Fe2YSiP [I4mm, tetragonal] was studied in r2SCAN, where its incompressibility equals 118 GPa.
Al2S3 [Cc, monoclinic] was studied in r²SCAN shifted to the HSE06 gap, where its direct-transition absorption onset at α = 1 × 10⁴ cm⁻¹ equals 4.10 eV, its theoretical absorption onset energy minus bandgap equals 0.48 eV, its direct-transition absorption onset at α = 10 × 10⁴ cm⁻¹ equals 4.88 eV, its direct absorption coefficient at 589 nm equals 0.00 per μm and its ideal solar cell efficiency for a 0.5 μm thick absorber with direct absorption only equals 0.0 %.
Sr2CaUO6 [P21/c] was studied in r2SCAN, where its E_above_hull equals 0.0 meV atom⁻¹, its cohesive energy (E_coh) equals 6.21 eV atom⁻¹, its ρ equals 5.98 g/cc and its energy of formation including the spin-orbit interaction equals -3.422 eV atom⁻¹.
Within r²SCAN+rVV10, RhPd2Se6 [C2/m, monoclinic] is found to have an average Bader volume per Pd atom of 15.5 Å^3, an average Bader volume per Rh atom of 15.4 Å^3 and an average Bader volume per Se atom of 24.4 Å^3.
Within r2SCAN, Sn4PdMg [I4/mcm, tetragonal] is found to have an E_form of -0.13 eV atom⁻¹.
Be7Rh5 [Immm, orthorhombic] was studied in r2SCAN, where its occupation n_4d per Rh atom equals 8.3 and its mean energy of the filled rhodium 4d states measured from the Fermi level equals -2.86 eV.
Within r2SCAN, Eu3Pd2 [R-3] is found to have an imaginary part of the interband dielectric function at 0.5 eV of 54, an imaginary part of the interband dielectric function at 0.75 eV of 34, an imaginary part of the interband dielectric function at 1 eV of 28, an imaginary part of the interband dielectric function at 1.25 eV of 24, an imaginary part of the interband dielectric function at 1.5 eV of 20 and an imaginary part of the interband dielectric function at 2 eV of 15.
Na3Mg2WO6 [C2/m] was studied in r²SCAN+U shifted to the HSE06 gap, where its b-axis refractive index at 589 nm equals 1.76, its refractive index approximately perpendicular to (001) at a wavelength of 589 nm equals 1.91 and its refractive index for 589 nm light polarised at an angle of 8° to the a-axis equals 2.06.